Calculated properties

[r²SCAN] monoclinic Sc2Ta2AuAg (Cm, No. 8): DOS near EF (about ±0.4 eV) = 0.610 states/eV per atom
[GGA-PBE] B2 LiMg: volume = 20 A^3/atom
[GGA-PBEsol] CrFe (P4/nmm), 2 + 2 superlattice (remark: not the ground state): volume = 11 A^3/atom
[GGA-PBE] Li2Al2P2IBr (P3m1), 2 + 2 superlattice (remark: doubtful: it includes the strain energy of another functional's geometry): formation enthalpy = -0.2 eV atom⁻¹
[GGA-PBEsol] trigonal Cd2SSe (P3m1, No. 156): average electron effective mass = 0.08 m_0
[GGA-PBEsol] tetragonal TiWCo4Al2 (P4/mmm, No. 123), 1 + 1 superlattice: DOS near EF (about ±0.4 eV) = 0.744 states/eV per atom, near-EF spin polarization = 30.20 %, highest spin moment of any atom = 0.891 Bohr magnetons
[GGA-PBEsol] indium(III) nitride: lattice parameter a = 3.532 angstrom, cell parameter along the c axis = 5.707 angstrom, mass density = 6.941 g cm⁻³, mean distance to the closest neighbouring atom = 2.153 angstrom, average distance between In and its 4 nearest neighbours = 2.155 angstrom [experiment: a = 3.545, c = 5.703 Å (wurtzite), density = 6.88 g/cm³]
[GGA-PBE] orthorhombic BaNi2AsP (Cmmm, No. 65), 1 + 1 superlattice: mass density = 6.074 g cm⁻³, mean distance to the closest neighbouring atom = 2.495 angstrom, lattice parameter a = 5.671 angstrom, b = 11.73 angstrom, cell parameter along the c axis = 5.928 angstrom, average distance between P and its 4 nearest neighbours = 2.227 angstrom
[EAM (force field)] Co2PdPtNi2 (P3m1), 2 + 2 superlattice: volume = 12 A^3/atom
[DFT-LDA] NbTe4 (P4/mcc): calculated bandgap energy = 0.0 eV [experiment: band gap = 0 eV (metallic, no gap)]
[SCAN] hexagonal TaMoSe4 (P-6m2, No. 187): DOS near EF (about ±0.4 eV) = 0.339 states/eV per atom
[GGA-PBEsol] rhombohedral Nb2CO (R-3m, No. 166): formation enthalpy = -1.3 eV atom⁻¹